Calculated properties

r²SCAN gives the (10-10) face of YAgSn [P6_3mc] (film thickness 4.0 Å) an average nearest-neighbor distance of 2.862 angstrom, a slab thickness between the outermost nuclei of 2.709 angstrom and a shortest nearest-neighbor distance of 2.726 angstrom.

GGA-PBEsol gives neutral antisite Al on the Zn sublattice (Al_Zn) in Y3Zn2Al7 [R-3m] (48-atom supercell, referenced to the pure elements) an E_f of 0.4 eV.

MS-B86bl gives neutral antisite Ir on the Mn sublattice (Ir_Mn) in Mg2MnIr5B2 [P4/mbm] (40-atom supercell, referenced to the pure elements) (remark: not the ground state; doubtful: it includes the strain energy of another functional's geometry) an E_f of 1.8 eV.

vdW-DF2 predicts that a neutral missing As atom (v_As) (site 1 of 3) in In7As5Sb2 [Immm] (28-atom supercell, referenced to the pure elements) (remark: doubtful: it includes the strain energy of another functional's geometry) has an E_f of -0.1 eV.